monoclinic zirconium dioxide (P2₁/c), Geᵢ migration, q = +4 / r²SCAN / migration barrier within the (1 0 0) plane: 2.63 eV / 3D migration energy Em (upper bound): 2.74 eV
chalcopyrite magnesium silicon phosphide, magnesium vacancy migration, ion charge: 2, path: the easiest / HSE06 on a learned potential's paths / E_mig: 0.46 eV
θ-aluminum oxide (C2/m), V(Al)-mediated Be(Al) diffusion, q = -4 / r²SCAN (remark: The guest and the vacancy have formal charges of one sign, so they may repel, and be kept together only by the definition) / migration barrier along [0 1 0]: 2.20 eV / highest solute-jump saddle-point energy Esp: 2.00 eV / two-dimensional migration barrier ΔEm in the (1 0 0) plane (upper limit): 2.58 eV / 3D migration energy Em (upper bound): 3.20 eV
GaAs (F-43m), Zr migration by the interstitial mechanism, zinc-blende, charge +2, unpaired electrons: 2 / r²SCAN (remark: The search reached its limit of time before it had tried every likely hop, so a lower path is likelier than usual; If the spin changes on the way, to 0 unpaired electrons, the barrier in r2SCAN could be as low as 1.20 eV; If the spin changes on the way, to 0 unpaired electrons, the barrier in HSE06 could be as low as 1.32 eV) / three-dimensional migration energy: 1.81 eV
β-silicon nitride (P6₃/m), Pᵢ migration, q = -1 / HSE06 / migration barrier along [0 0 1]: 0.69 eV
polar orthorhombic hafnia, oxygen vacancy migration, q = +2 / HSE06 (remark: not checked against measurements) / E_mig for one 2.54 Å hop (second-shortest jump length): 0.47 eV
rutile germania (P4₂/mnm), Naᵢ migration, q = +1 / HSE06 / migration barrier along [0 0 1]: 0.21 eV
indium phosphide, Snᵢ migration, q = +2 / HSE06 / three-dimensional diffusion barrier: 0.96 eV
β-gallium(III) oxide (C2/m), Niᵢ migration, q = +1, unpaired electrons: 1 / HSE06 / migration barrier along [0 1 0]: 0.08 eV
rhombohedral yttrium oxyfluoride (R-3m), V(Y)-mediated B(Y) diffusion, q = -3 / r²SCAN (remark: The lowest form's or the saddle's largest moves, in the smaller cell and then in HSE06, add up to over 0.8 Å, so HSE06's value is less sure) / migration barrier within the (0 0 1) plane: 2.90 eV / 3D migration energy Em (upper bound): 3.89 eV
KF, F migration by the vacancy mechanism, rock-salt, charge +1 / HSE06 / barrier height for a single migration step of 3.76 Å (shortest jump length): 0.67 eV
3C-silicon carbide, Snᵢ migration, q = +2 / RPA+ on HSE06's orbitals (remark: The final single points moved r2SCAN's barrier by +0.29 eV, so it depends on the k-points, or on which electronic state a run finds; In r2SCAN another form that isn't compact lies up to 0.3 eV below the one that the barrier counts from; At the lowest form or the saddle a carrier is only weakly bound, and spreads over much of the supercell; At the highest saddle the closed shell isn't the lowest electronic state; r2SCAN's value in the smaller cell, where this and the later corrections are taken, differs from the larger cell's by 0.20 eV; HSE06's gap at that k-point is only 0.48 eV in one structure, and the RPA is unsure at small gaps; The program warned of gap_may_close; this method missed its lab check) / three-dimensional diffusion barrier: 3.87 eV
bixbyite indium(III) oxide, Coᵢ migration, q = +3 / RPA+ on r2SCAN's orbitals (remark: At the highest saddle the closed shell isn't the lowest electronic state; If the spin changes on the way, to 2 unpaired electrons, the barrier in r2SCAN in the smaller cell could be as low as 1.27 eV; If the spin changes on the way, to 4 unpaired electrons, the barrier in r2SCAN could be as low as 1.04 eV; If the spin changes on the way, to 4 unpaired electrons, the barrier in HSE06 could be as low as 0.83 eV; this method missed its lab check) / three-dimensional diffusion barrier: 1.88 eV
orthorhombic yttrium fluoride (Pnma), Sᵢ migration, q = +2 / HSE06 / migration barrier along [0 1 0]: 0.98 eV
BaO, Ba migration by the vacancy mechanism, rock-salt, charge -2 / HSE06 (remark: not checked against measurements) / barrier height for a single migration step of 3.92 Å (shortest jump length): 1.16 eV
aluminum arsenide, Kᵢ migration, q = +1 / r²SCAN / three-dimensional migration energy: 1.23 eV